titanium monosilicide (Cmmm, orthorhombic) ([100] axis strained by +2%, remaining dimensions unchanged) was studied in rSCAN, where its density of electronic states g(E) within roughly 0.2 eV on either side of the Fermi level equals 0.522 states/eV per atom.
LiCuNiTi (P4mm, tetragonal) was studied in AM05 (remark: doubtful: the average over energy may be far from the value at the Fermi level itself, and can even change the other way), where its density of electronic states g(E) within roughly 0.2 eV on either side of the Fermi level equals 0.880 states/eV per atom.